Formula  Space group  Functional  Energy of formation [eV per atom]  experiment
Nb5Pd4As4  I4/m  GGA-PBEsol  -0.6  -
AlGaAsP  R3m  r2SCAN meta-GGA  -0.6  -
AlMn6ScGe5  P-6m2  r2SCAN meta-GGA  -0.3  -
Fe4MgCa  F-43m  r2SCAN meta-GGA  0.3  -
Nb5H4  Cccm  r2SCAN meta-GGA  -0.3  -
thortveitite-type V2Mn2O7  -  r²SCAN+U  -2.3  -
Ta2O5  Pnma  r2SCAN meta-GGA  -3.0  Ta2O5 (phase not stated): formation enthalpy -2062 kJ/mol
Cu4Y3Ge4  Immm  r2SCAN meta-GGA  -0.7  -
Fe2Co2Al  R-3m  r²SCAN+rVV10  -0.3  -
SnTi2O6  C2/m  r2SCAN meta-GGA  -2.8  -
Sc4SbTe3  I4/mmm  r²SCAN+rVV10  -1.3  -
CaAl2Si2-type Mg2BaAs2  -  r2SCAN meta-GGA  -1.2  -